Calculated properties

Crystal & Space group & Theory & Remark & ω_max(Γ) [cm^-1] \\
\hline
MgAgAs & P4/nmm & DFT (PBEsol) & without LO-TO splitting & 245 \\